Computed values

* CaYCu$_{2}$Ga$_{4}$ (110) (Amm2), film 3.6 angstroms in thickness: GGA-PBEsol surface energy σ 1.2 J/m^2